Simulation summary

In2O3 (Ia-3) with P on 3.12% of the In sites (9.5×10²⁰ cm⁻³), periodic array of neutral dopants, site beside 6 O, at the undoped r2SCAN lattice, site symmetry 2, no spin-orbit coupling | HSE06 on r2SCAN geometries (remark: this method missed its lab check) | rigid-band blue shift of the absorption edge of the undoped host at the same electron density 1.735 eV | electron effective mass from the plasma frequency (undoped host, rigid bands, same n) 0.440 m₀ | unscreened plasma energy of the undoped host in the rigid-band approximation at the same electron concentration 2.45 eV
F-43m InSb host with beryllium incorporated at 1.56% of the indium lattice positions (2.3×10²⁰ cm⁻³), periodically repeated neutral impurity, at the pure host's r2SCAN+rVV10 lattice constants, SOC not included | DFT-r2SCAN (remark: the same calculation in HSE06 missed its lab check) | energy upshift ΔE of the fundamental absorption edge 0.268 eV | hole conductivity effective mass 0.370 m₀ | unscreened plasma frequency 0.917 eV
Zn₂SnO₄ (P₄₁₂₂) with Hf replacing 6.25% of the Zn atoms, i.e. 1.5×10²¹ Hf atoms per cm³, dopants: neutral and periodic, site neighbors: 6 O, lattice: undoped r2SCAN, site symmetry: 2, SOC: off | DFT-r2SCAN (remark: the same calculation in HSE06 missed its lab check; another form is close in energy, and other methods may prefer it) | rigid-band blue shift of the absorption edge of the undoped host at the same electron density 1.912 eV | electron effective mass from the plasma frequency (undoped host, rigid bands, same n) 0.591 m₀ | unscreened plasma energy of the undoped host in the rigid-band approximation at the same electron concentration 2.68 eV
F-43m CdTe host with bromine incorporated at 3.12% of the tellurium lattice positions (4.5×10²⁰ cm⁻³), periodically repeated neutral impurity, at the pure host's r2SCAN+rVV10 lattice constants, SOC not included | HSE06 on r2SCAN geometries (remark: this method missed its lab check; the sampled k-points may miss some valleys) | shift of the absorption edge to higher energy in the dopant-free host with the same number of extra electrons in jellium 1.110 eV | optical effective mass m*_opt of the dopant-free host with as many extra electrons and a uniform neutralizing background 0.338 m₀ | unscreened free-carrier plasma energy of the undoped crystal with as many electrons and a uniform neutralising background 1.36 eV
GaN (P63mc) with Zr on 6.25% of the Ga sites (2.7×10²¹ cm⁻³), periodic array of neutral dopants, at the undoped r2SCAN lattice, no spin-orbit coupling | DFT-r2SCAN (remark: the same calculation in HSE06 missed its lab check; dopant states pin the Fermi level, so the carrier count is an estimate) | rigid-band blue shift of the absorption edge of the undoped host at the same electron density 1.797 eV | electron effective mass from the plasma frequency (undoped host, rigid bands, same n) 0.527 m₀ | unscreened plasma energy of the undoped host in the rigid-band approximation at the same electron concentration 2.13 eV
GaAs (F-43m) with Mn on 3.12% of the Ga sites (6.9×10²⁰ cm⁻³), periodic array of neutral dopants, at the undoped r2SCAN lattice, site symmetry -43m, no spin-orbit coupling | TASK on r2SCAN geometries (remark: the same calculation in HSE06 missed its lab check) | BM shift (undoped host, RBA, same hole density p) 0.421 eV | rigid-band optical mass of the undoped host at the same hole density 0.400 m₀ | unscreened Drude plasma frequency of the pure host with equivalent rigid-band hole doping 1.54 eV
substitutionally Ga-doped MgZnO₂ (Pmc21), Ga_Mg on 3.12% of the Mg sites, 6.6×10²⁰ cm⁻³, chemically ordered alloy, periodic neutral impurities, r2SCAN lattice of the undoped host, spin-orbit coupling neglected | DFT-r2SCAN (remark: the same calculation in HSE06 missed its lab check) | rigid-band blue shift of the absorption edge of the undoped host at the same electron density 0.760 eV | electron effective mass from the plasma frequency (undoped host, rigid bands, same n) 0.439 m₀ | unscreened plasma energy of the undoped host in the rigid-band approximation at the same electron concentration 1.44 eV
CdTe (F-43m) with Al on 6.25% of the Cd sites (9.0×10²⁰ cm⁻³), periodic array of neutral dopants, at the undoped r2SCAN+rVV10 lattice, no spin-orbit coupling | DFT-r2SCAN (remark: the same calculation in HSE06 missed its lab check; the sampled k-points may miss some valleys) | shift of the absorption edge to higher energy in the dopant-free host with the same number of extra electrons in jellium 1.258 eV | optical effective mass m*_opt of the dopant-free host with as many extra electrons and a uniform neutralizing background 0.367 m₀ | unscreened free-carrier plasma energy of the undoped crystal with as many electrons and a uniform neutralising background 1.84 eV